Calculated properties

When the gas-phase reaction SiF4(PMe3) → SiF4 + PMe3 is calculated with ωB97M(2)//PBE0-D3(BJ) (remark: not checked against measurements), the bond dissociation enthalpy at 298 K is 13.3 kJ/mol.
When an O atom (bonded to 4 Zn at 1.90 to 2.02 Å) in amorphous ternary oxide containing indium and zinc in a mole ratio of 1 to 5 (defect-free, quenched sample 2) is calculated with HSE06 on r²SCAN geometries (remark: such values missed their lab check; a learned potential made the glass), the quadrupole coupling C_Q of ¹⁷O is 2.23 MHz.
We ran r²SCAN+rVV10 with PBEsol's Born charges and ε∞ on anatase TiO2 with 1 Mg for Ti and 2 F for O in 8 formula units (lowest arrangement found, stress-free, space group Cm, the ideal anatase cell's axes a ≤ b, single domain at 0 K and fixed strain) (remark: this method missed its lab check) and found that its mean static permittivity is 38.8, its static permittivity along a is 54.0, its static permittivity along b is 41.7 and its static permittivity along c is 20.7.
When the gas-phase DEA reaction RuO₂Br + e⁻ → RuOBr⁻ + O is calculated with r²SCAN-D4//ωB97X-D3(BJ) (remark: not checked against measurements), the thermochemical threshold energy at 0 K is 2.96 eV.
When La3Ni3Zn (Cmcm) (r2SCAN structure, axes a < b < c) is calculated with r2SCAN meta-GGA, the ballistic conductance per area (across the (001) plane) is 0.340 ×10¹⁵ S/m², the ballistic conductance per area (across the (100) plane) is 0.441 ×10¹⁵ S/m², the ballistic conductance per area (across the (010) plane) is 0.292 ×10¹⁵ S/m², the ballistic conductance per area (across the (110) plane) is 0.424 ×10¹⁵ S/m², the ballistic conductance per area (across the (101) plane) is 0.438 ×10¹⁵ S/m² and the ballistic conductance per area (across the (011) plane) is 0.328 ×10¹⁵ S/m².
We ran PBEsol on rescaled r²SCAN geometries on fluorine trapped by the tungsten vacancy in cubic WN (Pm-3m, cubic) (F next to 3 W, host N displaced off the lattice sites, including the vacancy's formation, F taken from HF with release of H2, removed W referred to the pure element) (remark: not checked against measurements) and found that its solution energy (without zero-point energy) is 3.14 eV and its solution energy (with zero-point energy from r2SCAN) is 3.09 eV.
We ran optB88-vdW//rev-vdW-DF2 on Ru(acac)2 → Ru(CH₃C(O)CHC(CH₂)O)(acac) + H (all species adsorbed on Ru(0001)) (acac: acetylacetonate) (remark: the same calculation in rev-vdW-DF2 missed its lab check) and found that its activation barrier from the adsorbed reactant is 0.32 eV.
When a surface In atom (bonded to 5 O, and to N of the adsorbate; 1.0 Å below the adsorbate-free surface's top heavy atom) beside the adsorbed product of the step O-H* + Hf(NEtMe)4 → O-Hf(NEtMe)3* + HNEtMe on hydroxylated bixbyite In2O3(111), with 3.4 bridging OH per nm² (coverage 0.56 per nm²) is calculated with r²SCAN+rVV10 (remark: the product may have lower forms), the shortest bond length In-O is 2.15 Å, the longest bond length In-O is 2.41 Å and the bond length In-N (to the adsorbate) is 2.30 Å.